Simulation summary

## Ti3Cu2 (space group I4/mmm), (110) surface, 6.5 Å film
HISS results
WF: 4.50 eV

## HfFe$_{2}$Ge (space group Fm-3m, No. 225), neutral Hf monovacancy (VHf), periodic cell with 32 atoms
r²SCAN results
remark: doubtful: the moment doesn't fit the electron count, so bands are partly filled on this k-mesh
total magnetization of the cell: 26.69 Bohr magnetons
largest on-site spin moment: 2.595 Bohr magnetons

## CaAuAs (space group P31m), Ge substituting for As (next to 3 Au and 6 Ca), 1 in 9
PBEsol results
energy of substitution: 0.69 eV

## Ni3Si4 (space group R-3m)
PBEsol results
volume per atom: 12.7 Å³/atom

## Ga$_{5}$AlAs$_{6}$ (space group P31m, No. 157), neutral Ga on the As site (GaAs) (site 2 of 3), relative to the pure elements, supercell of 36 atoms
SOGGA results
remark: doubtful: it includes the strain energy of another functional's geometry
formation energy: 2.14 eV

## HfPb5O8 (space group P1), middle pair
HSE06 results
closest separation of the Hf atom pair: 3.814 Å

## ZrPd$_{2}$O$_{6}$ (space group P-31m, No. 162), (11-20) facet, 5.1 Å slab
AM05 results
ionization potential: 6.58 eV

## V$_{2}$MoFe (space group Fm-3m, No. 225)
r²SCAN results
density of states within about 0.4 eV of the Fermi energy: 0.568 states/eV per atom

## CoPt$_{2}$Al$_{4}$ (space group R-3m, No. 166), neutral Al on the Pt site (AlPt), periodic cell with 28 atoms
OFR2 results
density of states within about 0.4 eV of the Fermi energy: 0.349 states/eV per atom

## MgCd$_{2}$STe$_{2}$ (space group Cm, No. 8)
PBEsol results
theoretical bandgap: 0.97 eV

## kotulskite (palladium monotelluride)
optB86b-vdW results
density of states within about 0.4 eV of the Fermi energy: 0.525 states/eV per atom

## MnCoSi$_{2}$ (space group P4/mmm, No. 123), neutral Co on the Si site (CoSi), periodic cell with 32 atoms
SOGGA results
density of states within about 0.4 eV of the Fermi energy: 0.583 states/eV per atom
spin polarisation in the vicinity of the Fermi level: -10.54 %
total magnetization of the cell: 1.426 Bohr magnetons
largest on-site spin moment: 0.761 Bohr magnetons

## AuBi$_{2}$Sb (space group R-3m, No. 166), (10-10) facet, 6.2 Å slab
EV93 results
density of states within about 0.2 eV of the Fermi energy: 0.337 states/eV per atom

## D019 Ti$_{3}$Sn (space group P6$_{3}$/mmc, No. 194), Ga atom occupying a Sn lattice site (GaSn), 1 in every 6 substituted
AM05 results
remark: doubtful: it includes the strain energy of another functional's geometry
energy of substitution: 0.04 eV

## MnPd$_{4}$Cu$_{4}$, slab model of the (110) surface, ~11 Å thick, indexed on the ordered crystal's axes
vdW-DF2 results
net magnetic moment μ: 0.47 μB/atom

## zircon-type hafnium orthosilicate, neutral Si on the Hf site (SiHf), relative to the pure elements, supercell of 36 atoms
PBEsol results
formation energy: 7.01 eV

## NiSnSb (space group Pmn21)
mBEEF results
density of states within about 0.2 eV of the Fermi energy: 0.311 states/eV per atom

## Y$_{8}$Ag$_{2}$Ga (space group C2/m, No. 12), (110) facet, 9.8 Å slab
LDA results
WF: 2.35 eV

## lautite (CuAsS), Fe atom occupying a Cu lattice site (FeCu), 1 in every 8 substituted
r²SCAN results
density of states within about 0.4 eV of the Fermi energy: 0.096 states/eV per atom
spin polarisation in the vicinity of the Fermi level: -25.43 %
total magnetization of the cell: 2.968 Bohr magnetons
largest on-site spin moment: 2.728 Bohr magnetons

## Ni$_{4}$CuIn (space group F-43m, No. 216), neutral interstitial O (O$_\text{i}$), periodic cell with 24 atoms
r²SCAN results
remark: not the ground state; doubtful
maximum change in position of a host atom: 0.405 Å

## InCuHfSe$_{3}$ (space group P2$_{1}$/m, No. 11)
PBEsol results
volume per atom: 23.1 Å³/atom

## B-Ta2O5 (space group C2/c), (001) surface, 5.4 Å film
HSE06 results
ionization potential: 8.62 eV

## V$_{4}$InC$_{2}$Sb (space group P-6m2, No. 187)
r²SCAN-L results
density of states within about 0.4 eV of the Fermi energy: 0.783 states/eV per atom

## WReTe$_{4}$ (space group P-1, No. 2), freestanding sheet, 2 ML
LDA results
density of states within about 0.2 eV of the Fermi energy: 0.326 states/eV per atom

## CuGa$_{2}$AsTe$_{2}$ (space group I-4m2, No. 119)
PBEsol results
volume per atom: 25.4 Å³/atom

## Hf2NiC (space group Cmcm), (110) surface, 6.5 Å film
r²SCAN results
mean nearest-neighbour distance: 2.249 Å
height difference between the highest and lowest nuclei in the film: 5.883 Å
minimum nearest-neighbour distance: 2.112 Å

## Ta$_{5}$Mo (space group P-3m1, No. 164), (10-10) facet, 12.0 Å slab
HSE06 results
WF: 3.71 eV

## SrCaTe4 (space group P4/nbm), (100) surface, 13.7 Å film
MACE-MPA-0 (machine-learned potential) results
specific surface energy: 0.36 J/m^2

## cubic zinc telluride, Be atom occupying a Zn lattice site (BeZn), 1 in every 16 substituted
HSE06 results
energy of substitution: 0.36 eV

## Hf$_{3}$Ta$_{2}$Se$_{10}$ (space group C2/m, No. 12), freestanding sheet, 2 ML
rVV10 results
energy of cleavage: 0.45 J/m^2

## Ti$_{3}$NTe (space group Cmcm, No. 63), W atom occupying a Ti lattice site (WTi) (site 2 of 2), 1 in every 18 substituted
optB88-vdW results
density of states within about 0.4 eV of the Fermi energy: 0.680 states/eV per atom

## CaB2N3H13 (space group P21/c), C substituting for N (site 3 of 3), 1 in 12
LDA results
remark: doubtful: it includes the strain energy of another functional's geometry
energy of substitution: 4.06 eV